First-principles data

[r2SCAN+SOC] SrAuP(001) surface (P2_13, #198), thickness t = 6.5 Å: theoretical minimum direct energy gap = 0.526 eV
[SevenNet-0 (machine-learned potential)] LaCoN3 (P-1, #2): formation enthalpy = -0.55 eV atom⁻¹
[DFT (PBEsol)] SrAgCu2Sb2 (P-3m1, #164), Hf_{Sr}, 1 of 4 replaced: ΔE_sub = 1.70 eV
[HSE06 hybrid DFT] Mn3Ga4(10-11) surface (R-3m, #166), thickness t = 7.1 Å: work function Φ = 3.97 eV